Simulation summary

[HSE06] LiNbO3-type PbNiO3: sizes of the largest moments within atomic spheres (Ni) = 1.69 μB
[r²SCAN] tetragonal HfZrTiNb (P4mm) (remark: metallic, and in good metals electrons carry most of the heat): bulk over shear modulus = 2.95, longitudinal sound speed = 4.40 km/s, transverse sound speed = 2.13 km/s, mean sound speed = 2.39 km/s, Debye temperature = 261 K, minimum lattice thermal conductivity = 0.65 W/(m K)
[r²SCAN] orthorhombic Nb3NiC (Cmcm): states at the Fermi level per eV per atom of its element (Nb 4d) = 0.82, states at the Fermi level per eV per atom of its element (Ni 3d) = 0.74, states at the Fermi level per eV per atom of its element (C 2p) = 0.064
[r²SCAN] tetragonal La2RuIr3P4 (P-4m2): states at the Fermi level = 0.39 per eV per atom
[r²SCAN+rVV10] tetragonal Al2TeSe4 (I4/m): distance to the next valence band = 0.96 eV
[r²SCAN+rVV10] KCe2S6 (Immm): nearest neighbours (S–S) = 2.08 Å, nearest neighbours (Ce–S) = 2.80 Å, nearest neighbours (K–S) = 3.30 Å
[r²SCAN] orthorhombic ScCoB2 (Pnma): volume = 10.0 Å³/atom
[r²SCAN] tetragonal Ca2IrCdN (P4/mmm): reflectance (450 nm) = 52 %, reflectance (550 nm) = 52 %, reflectance (633 nm) = 51 %, reflectance (650 nm) = 51 %
[r²SCAN] tetragonal La2PdO5 (I4/m): shear modulus = 53.5 GPa, Young's modulus = 141 GPa, Poisson ratio = 0.32, density = 6.39 g/cm³, hydrostatic bulk modulus = 125 GPa, universal anisotropy index = 0.38
[r²SCAN+U] Mg2ScMoO6 (P1): distance to the next valence band of its spin = 1.65 eV
[HSE06] monoclinic Rb2TbErSe4 (P2/m) (remark: 4f levels left out): theoretical least direct gap = 2.70 eV
[r²SCAN+U shifted to the HSE06 gap] cubic RbNiF3: refractive index at long wavelengths = 1.55, electronic permittivity = 2.42, refractive index at 589 nm = 1.57, Abbe number = 70, onset of direct absorption at 1 per μm = 6.70 eV, theoretical onset above band gap = 0.55 eV
[r²SCAN+rVV10 shifted to the HSE06 gap] monoclinic C6H4Br2ClN (P2_1/c): refractive index at 589 nm (along b) = 1.70, refractive index at 589 nm (nearly perpendicular to the bc plane) = 1.99, refractive index at 589 nm (at 4° from c) = 2.10
[r²SCAN] PtO(PO4) (C2/c): states at Fermi level with spin-orbit coupling = 0.12 per eV per atom, cohesive energy with spin-orbit coupling = 4.56 eV/atom
[r²SCAN+rVV10] monoclinic C10H12O4 (P2_1): volume = 8.4 Å³/atom
[r²SCAN] AlGe (Cm): formation energy = 0.11 eV/atom
[r²SCAN] hexagonal Sc6FeSn2 (P-62m): sizes of spin moments (with spin-orbit coupling, Sc) = 0.33 μB, sizes of spin moments (with spin-orbit coupling, Fe) = 2.55 μB, net spin moment (with spin-orbit coupling) = 1.16 μB per formula unit
[r²SCAN] tetragonal La2HfN2S2 (I4/mmm): electron density of states mass = 0.55 m_e, effective density of conduction states at 300 K = 1e+19 per cm³, distance to the next conduction band = 0.00 eV, hole mass = 0.47 m_e, hole density of states mass = 1.1 m_e, effective density of valence states at 300 K = 2.8e+19 per cm³
[r²SCAN+U+rVV10] C12H24Ca2N6NiO24 (P-1): electrons per atom (filled shells, Ni 3d) = 8.2, band centre from the valence band top (filled shells, Ni 3d) = -2.26 eV, electrons per atom (filled shells, C 2p) = 2.1, band centre from the valence band top (filled shells, C 2p) = -5.58 eV, electrons per atom (filled shells, O 2p) = 4.8, band centre from the valence band top (filled shells, O 2p) = -3.83 eV
[r²SCAN] tetragonal TaCrP (P4/nmm): volume = 13.5 Å³/atom
[HSE06] triclinic C24H32CuN8O4S2 (P-1): theoretical least direct gap = 3.70 eV
[r²SCAN] rhombohedral Cr2AlC (R-3m): interband ε2 (0.5 eV) = 61, interband ε2 (0.75 eV) = 52, interband ε2 (1 eV) = 29, interband ε2 (1.25 eV) = 29, interband ε2 (1.5 eV) = 24, interband ε2 (2 eV) = 22
[r²SCAN] SnRuS (P21/c): nearest neighbours (Ru–S) = 2.29 Å, nearest neighbours (Sn–S) = 2.70 Å
[r²SCAN] orthorhombic Ba2RhAg (Amm2): wavelength (dip in reflectance) = 490 nm, reflectance (dip in reflectance) = 47 %